First-principles data

With PBEsol, we obtain for GeV$_3$C$_3$Sn [Pmm2, #25] a V/N of 14.3 Å3/atom.